{"compound": "Ga2In2SeTe3", "space_group": "P3m1", "system": "Cd atom occupying an In lattice site (site 1 of 2), 1-in-8 replacement", "method": "DFT (LDA)", "remark": "doubtful", "total magnetization of the cell [μB]": 0.423, "largest atomic spin magnetic moment [μB]": 0.019}
{"compound": "Cu7P", "space_group": "Fm-3m", "system": "neutral P-on-Cu antisite (next to 10 Cu and 2 P), 32-atom cell, Cu-rich", "method": "DFT-r2SCAN", "defect formation enthalpy ΔHf [eV]": 0.63}
{"compound": "HgGeSe", "space_group": "P21/m", "system": "(100) surface, 3.9 Å film", "method": "SCAN+rVV10", "remark": "doubtful: it includes the strain energy of another functional's geometry", "γ_surf [J/m^2]": 0.28}
{"compound": "Cd5SeTe4", "space_group": "I-4m2", "system": "Bi atom occupying a Te lattice site (site 2 of 2), 1-in-12 replacement", "method": "DFT-r2SCAN", "unit-cell edge length a [Å]": 4.558, "lattice parameter c [Å]": 32.77, "average distance from the impurity site to the 4 nearest atoms [Å]": 2.850, "relative change in volume per atom [%]": 0.456}
{"compound": "1T-NbS2", "system": "Li atom occupying a Nb lattice site, 1-in-9 replacement", "method": "HISS", "N(E) within ~0.4 eV of EF [states/eV per atom]": 0.327}
{"compound": "Cu2PtTi", "space_group": "P21/m", "method": "EAM (force field)", "cell volume per atom [Å³/atom]": 13.6}
{"compound": "AlV8Nb3", "space_group": "P3m1", "system": "neutral Al-on-Nb antisite (next to 1 Al, 3 Nb and 12 V), 36-atom supercell", "method": "DFT-r2SCAN", "mean radial displacement of the defect's first coordination shell (positive outward) [Å]": -0.012, "maximum host-atom displacement [Å]": 0.079}
{"compound": "ZnSnCdO3(010)", "space_group": "P21/m", "system": "t_film = 4.4 Å", "method": "DFT-r2SCAN", "EA [eV]": 4.03}
{"compound": "TiRh3", "space_group": "Pm-3m", "system": "Cu substituting for Ti, 1 in 8", "method": "DFT-r2SCAN", "unit-cell edge length a [Å]": 3.814, "average distance from the impurity site to the 12 nearest atoms [Å]": 2.681, "relative change in volume per atom [%]": -0.495}
{"compound": "Ta2O5", "space_group": "Cmmm", "system": "Ce atom occupying a Ta lattice site, 1-in-12 replacement", "method": "r2SCAN+D3(BJ)", "remark": "doubtful: it includes the strain energy of another functional's geometry", "substitution energy [eV]": 2.25}
{"compound": "PtCu2Zn3", "space_group": "P-3m1", "system": "Mg substituting for Zn (next to 7 Cu, 1 Pt and 6 Zn), 1 in 18", "method": "DFT-PBEsol", "substitution energy [eV]": -0.11}
{"compound": "Al3InAs3Sb(010)", "space_group": "Cm", "system": "t_film = 10.4 Å", "method": "r2SCAN+D3(BJ)", "EA [eV]": 4.27}